DFT results

* ZrCuGe (Pnma): DFT-r2SCAN density 7.81 g/cm³, energy above competing phases 5 meV/atom, cohesive energy 5.13 eV/atom, states at Fermi level 0.40 per eV per atom
* tetragonal Ru2TaSn (I4/mmm): DFT-r2SCAN density 12.97 g/cm³, energy above competing phases 26 meV/atom, cohesive energy 6.27 eV/atom, states at Fermi level 0.37 per eV per atom
* orthorhombic RaPdO2 (Cmcm): r2SCAN+rVV10 density 8.28 g/cm³, energy above competing phases -14 meV/atom, cohesive energy 4.71 eV/atom
* rhombohedral Na2Ag2Sn (R-3m): DFT-r2SCAN density 5.97 g/cm³, energy above competing phases 64 meV/atom, cohesive energy 2.33 eV/atom, states at Fermi level 0.25 per eV per atom
* Ti2WGe2 (Pmc21): DFT-r2SCAN density 9.09 g/cm³, energy above competing phases 139 meV/atom, cohesive energy 5.41 eV/atom, states at Fermi level 0.29 per eV per atom
* LiGeCl3 (P63): DFT-r2SCAN density 2.50 g/cm³, energy above competing phases 40 meV/atom, cohesive energy 3.21 eV/atom
* orthorhombic strontium tetraborate (Pmn21): DFT-r2SCAN density 4.01 g/cm³, energy above competing phases -24 meV/atom, cohesive energy 6.69 eV/atom [expt.: density 4.01 g/cm³ (orthorhombic, single crystal)]
* Bi2MgI2 (R-3m): r2SCAN+rVV10 density 6.22 g/cm³, energy above competing phases 53 meV/atom, cohesive energy 2.64 eV/atom
* trigonal Y2CBr2 (P-3m1): optB86b-vdW density 4.91 g/cm³, energy above competing phases -40 meV/atom
* cubic MgZnSi (F-43m): DFT-HSE06 density 3.64 g/cm³
* D022 TaNi3 (I4/mmm): DFT-r2SCAN density 12.35 g/cm³, energy above competing phases -73 meV/atom, cohesive energy 5.82 eV/atom, states at Fermi level 0.36 per eV per atom
* Li2SrSnS4 (I-42m): DFT-PBEsol density 3.34 g/cm³ [expt.: density 3.296 g/cm³ (tetragonal, calculated from X-ray cell)]